First-principles data

Mn_4 cluster adsorbed on a freestanding MoS2 monolayer with a top-side S vacancy concentration of 1/16, lowest-energy isomer identified, without surface reaction by HSE06+D3(BJ)//r²SCAN+rVV10 (remark: the same calculation in r2SCAN+rVV10 missed its lab check; each separated part has a vacancy of its own; its magnetic state differs between methods; the flat form isn't level) => binding energy per atom against isolated adatoms (positive if bound) -1.42 eV, energy to split into adsorbed clusters of 2 and 2 atoms -1.87 eV
a 3-atom Co cluster on bare AlN(10-10), lowest form found, unreacted with the surface by rev-vdW-DF2 (remark: the same calculation in r2SCAN+rVV10 missed its lab check) => binding energy per atom against isolated adatoms (positive if bound) 0.84 eV, energy to detach one atom as an isolated adatom 1.62 eV, energy per atom relative to the bulk metal 1.53 eV, binding energy per atom against free atoms (positive if bound) 3.64 eV
Zn_6 cluster on the clean MgO(100) surface, lowest-energy isomer identified, without surface reaction by rev-vdW-DF2 (remark: the same calculation in r2SCAN+rVV10 missed its lab check; a larger cell may hold a lower, longer shape) => binding energy per atom against isolated adatoms (positive if bound) 0.17 eV, energy to detach one atom as an isolated adatom 0.21 eV, energy per atom relative to the bulk metal 0.77 eV, binding energy per atom against free atoms (positive if bound) 0.33 eV, energy to split into adsorbed clusters of 4 and 2 atoms 0.34 eV, energy to split into adsorbed clusters of 3 and 3 atoms 0.49 eV
Sn_4 on ML 1T-PtSe2, lowest-energy isomer identified, without surface reaction by rev-vdW-DF2 (remark: the same calculation in r2SCAN+rVV10 missed its lab check) => binding energy per atom against isolated adatoms (positive if bound) 0.82 eV, energy to detach one atom as an isolated adatom 1.25 eV, energy to split into adsorbed clusters of 2 and 2 atoms 1.64 eV